* Li3BN2 [P21/c, #14], missing B atom: HSE06 hybrid DFT acceptor ionization energy (0/−1) 2.95 eV, acceptor level (0/−1) below Ec 1.75 eV, transition level (−1/−3) above Ev 3.16 eV, transition level (−1/−3) below Ec 1.55 eV
* gadolinium yttrium oxide (Gd11Y5O24) [C2, #5], (110) surface, outermost layer YO3, subsurface 2 Gd, from the bulk band edges: r2SCAN meta-GGA ionization energy 4.81 eV